Computed values

formula & symmetry & theory & image contrast of the mask's dense lines [%] & mask-induced best-focus difference between two pitches [nm] \\
\hline
AgIn2 & Fm-3m & Meep, on r²SCAN & 94.8 & 18.9 \\
Hf5AuBi2 & Pnma & Meep, on r²SCAN & 93.9 & 7.6 \\
Ta5Sn2Ge & Cmcm & Meep, on r²SCAN & 95.2 & 5.7 \\
DyHg2 & P6/mmm & Meep, on r²SCAN & 94.0 & 17.5 \\